Ca substituting for Nb (12-fold site) in Nb5Se4 (space group I4/m) (1 in 15) was studied in HSE06, where its density of states within about 0.4 eV of the Fermi level equals 0.394 states/eV per atom. Within BEEF-vdW, the (10-10) surface of Ru3Ir2Co (space group P-3m1) (6.9 Å film) (remark: doubtful: it includes the strain energy of another functional's geometry) is found to have a surface energy of 2.77 J/m². Within PBEsol, the neutral calcium vacancy (V_{Ca}) (3-fold site) in Ca₅Bi₃ (space group P6₃/mcm) (32-atom supercell, Ca-rich conditions) is found to have a formation energy of 1.55 eV. Within PET-OMat-S (machine-learned potential), Mo substituting for Cr in CrCo2Ga (space group Fm-3m) (1 in 8) is found to have a substitution energy of 0.01 eV. Within r2SCAN, Cu substituting for Mn in MnPtNi2N (space group P4/mmm) (1 in 8) is found to have a substitution energy of 1.46 eV. Within M11-L, La₂VAsO₈ (space group I4̄m2) (remark: doubtful) is found to have a hole mass (harmonic mean over directions) of 4.631 m_e. BaV₃O₈ (space group P2₁/m) was studied in TASK, where its largest spin moment on one atom equals 1.030 μB. Mn₄AlGa₃Ge₄ (space group I4mm) was studied in PBEsol, where its formation energy equals -0.17 eV per atom.